Simulation summary

When an In atom (bonded to 5 O; 3.31 Å from the defect) at an O vacancy (charge 0; the missing O was bonded to 1 In, 1 Ga and 2 Zn; nearest metals Ga at 1.7 Å, Zn at 1.8 Å, Zn at 2.3 Å, In at 2.4 Å and Zn at 3.2 Å) in a-InGaZnO4 is calculated with LAK on r2SCAN geometries (remark: such values missed their lab check, which had only other elements; a learned potential made the glass), the quadrupole coupling C_Q of ¹¹⁵In is 279 MHz.